Simulation summary

LAK on r2SCAN geometries gives an O atom (bonded to 1 In and 3 Zn; 3.74 Å from the defect) at an O vacancy holding one H (charge -1; as H on metal; the missing O was bonded to 1 In and 3 Zn; nearest metals Zn at 1.7 Å, Zn at 1.9 Å, Zn at 2.6 Å, In at 3.1 Å and Ga at 3.3 Å) in amorphous InGaZnO<sub>4</sub> (remark: such values missed their lab check; a learned potential made the glass; metals trap two of the electrons, and in HSE06 such forms are almost never as stable as charge +1) a ¹⁷O QCC (C_Q) of -2.30 MHz.